Simulation summary

NaCd3 (Fm-3m), neutral Cd vacancy (next to 8 Cd), 32-atom cell, Cd-rich by PBE => formation energy E$_f$ 0.88 eV
scheelite-type ZrGeO$_4$, neutral Ge-on-Zr antisite, 24-site supercell, all Δμ = 0 relative to the elemental phases by PBEsol => formation energy E$_f$ 7.75 eV